Calculated properties

## tetragonal YOCl (P4/nmm), biaxially strained by +3% in the (001) plane, cell otherwise fixed
GW (G0W0 from PBEsol) results
computed lowest direct bandgap: 7.108 eV

## HfSnO4 (P-4m2)
LDA+U results
computed lowest direct bandgap: 2.162 eV

## Mg2CdZn3Se6 (P3m1)
PBE0@PBE results
computed lowest direct bandgap: 2.794 eV

## InGa2P3 (I-4m2), biaxial ε_∥ = +0.75%, (110) plane
PBEsol results
computed lowest direct bandgap: 1.058 eV

## Cd2ZnTe3 (Cm), -1% uniaxial deformation along [001]
HSE06@PBE results
computed lowest direct bandgap: 1.305 eV

## Na2HgGeO4 (Pmm2), at 4.5 GPa
PBE0 results
computed lowest direct bandgap: 1.865 eV

## vacancy-ordered double perovskite Rb2SnBr6 (Fm-3m), biaxially strained by +1% in the (110) plane, cell otherwise fixed
HSE06@PBE results
computed lowest direct bandgap: 2.350 eV

## Cd2GeSiN4 (Pc), in the Cd2SnSiN4 lattice
HSE06@PBE results
computed lowest direct bandgap: 2.094 eV

## alpha-LiSiNO
HSE06@PBE results
computed lowest direct bandgap: 6.857 eV

## SbNbC2, sheet, +2.4% in-plane uniaxial strain perpendicular to the shortest lattice vector, other dimensions fixed
PBE+SOC results
computed lowest direct bandgap: 1.591 eV

## Ca2SSe (P-6m2)
HSE06@PBE results
computed lowest direct bandgap: 3.641 eV

## In6P5As (C222)
r2SCAN results
computed lowest direct bandgap: 0.863 eV